{"compound": "NpNaFr2Cl6", "space_group": "No. 225", "method": "r2SCAN+rVV10", "Np local moment [Bohr magnetons]": 3.66}
{"compound": "GaNi4Sc2Ge3", "space_group": "No. 115", "method": "r²SCAN", "Sc local moment [Bohr magnetons]": 0.03}
{"compound": "ThEuTe6", "space_group": "No. 38", "method": "r2SCAN+rVV10", "Eu local moment [Bohr magnetons]": 6.69}
{"compound": "ScFeRbF6", "space_group": "No. 5", "method": "r2SCAN+U", "Fe local moment [Bohr magnetons]": 3.49}
{"compound": "SrNiRhSb2", "space_group": "P4/nmm", "method": "r²SCAN", "Rh local moment [Bohr magnetons]": 0.32}
{"compound": "Rh4Mn3Sc", "space_group": "No. 229", "method": "r²SCAN", "Sc local moment [Bohr magnetons]": -0.18, "Mn local moment [Bohr magnetons]": 3.82, "Rh local moment [Bohr magnetons]": 0.47}
{"compound": "Fe3Pd3Pt2", "space_group": "Pmmm", "method": "r²SCAN", "Pt local moment [Bohr magnetons]": 0.43}
{"compound": "Hf2Co3Zn", "space_group": "R-3m", "method": "r²SCAN", "Hf local moment [Bohr magnetons]": -0.28, "Co local moment [Bohr magnetons]": 1.53}